Calculated properties

Formula, System, Theory, Remark, "Number of contacts from film Nb to electrode Ti, normalized by interface area [per nm²]", Minimum distance between Nb in the film and Ti in the electrode [Å], Mean contact distance between the film's niobium and the electrode's titanium atoms [Å]
a shorted capacitor of tetragonal (P4mm) KNbO3 (001) between TiN(001) electrodes, "17 cation planes thick, ending in NbO2, rock-salt TiN strained to fit the film, abrupt single-domain model, at the interface that the polarization points toward", r²SCAN+rVV10, not checked against measurements; the electrode is strained by up to 6.0%, 25.4, 2.88, 2.88